Calculated properties

TaRhP in Pnma, (010) surface, 3.7 Å film by DFT (PBEsol) -> computed energy band gap 0.00 eV [lab value: bulk TaRhP (C37 (Co2Si type), Pnma): band gap = 0 eV (a metal, no gap)]
monoclinic ordered W0.5Mo0.5S2 in No. 8 by rev-vdW-DF2 -> volume per atom 18.0 Å^3/atom
Hf5ZrFeSn2 in Amm2 by PET-OMat-S (machine-learned potential) -> volume per atom 20.9 Å^3/atom
ordered MoS1.25Se0.5Te0.25, neutral selenium vacancy (V_Se) (site 2 of 2) in a sheet, 36-atom cell by HISS (remark: doubtful) -> conduction band minimum below the vacuum level 4.19 eV
Mn2GeO4 in Pbam, (010) surface, 13.9 Å film by DFT-LDA (remark: not the ground state; doubtful: it includes the strain energy of another functional's geometry) -> surface formation energy 1.11 J m-2
tetragonal cesium silver copper bromide Cs2AgCuBr6 in No. 139 by r2SCAN meta-GGA -> volume per atom 32.0 Å^3/atom
monoclinic P3S4Sc8 in No. 12, neutral sulfur vacancy (V_S) (site 3 of 3), 30-atom cell by HSE06 hybrid DFT -> electronic DOS in a window of about ±0.4 eV centered on the Fermi energy 0.360 states/eV per atom
tetragonal intermetallic Pt3Ag in No. 139, cadmium dopant on a silver site (Cd_Ag), 1 in 8 by r2SCAN meta-GGA -> ΔE_sub -0.95 eV
rhombohedral Al2As5BGa2 in No. 160 by r2SCAN meta-GGA -> computed largest gap near EF 0.406 eV, computed gap between the highest occupied and lowest unoccupied levels 0.406 eV
rhombohedral titanium tin nitride Ti2SnN(11-20) surface in No. 160, 7.7 Å film by HSE12s -> work function Φ 3.60 eV
Sc4IrCu2Al in R-3m, (10-10) surface, 5.3 Å film by HISS -> electronic DOS in a window of about ±0.2 eV centered on the Fermi energy 0.619 states/eV per atom
LiAl5S4Se4 in P-42m by PBEsol0 -> computed energy band gap 4.06 eV
monoclinic Cd5Pb3S6Te2 in No. 8, selenium dopant on a sulfur site (Se_S) (site 2 of 6), 1 in 12 by rev-vdW-DF2 (remark: doubtful: it includes the strain energy of another functional's geometry) -> ΔE_sub 0.32 eV
tetragonal cobalt gallium germanide CoGaGe(100) surface in No. 129, 7.8 Å film by DFT-LDA (remark: doubtful: it includes the strain energy of another functional's geometry) -> surface formation energy 1.45 J m-2
orthorhombic MoS3SeTa in No. 26 by HSE06+D3(BJ) -> electronic DOS in a window of about ±0.4 eV centered on the Fermi energy 0.287 states/eV per atom
TaNb4Mo5 in P4/mmm, neutral Ta-on-Mo antisite (site 3 of 3), 40-atom cell by DFT (PBEsol) -> electronic DOS in a window of about ±0.4 eV centered on the Fermi energy 0.734 states/eV per atom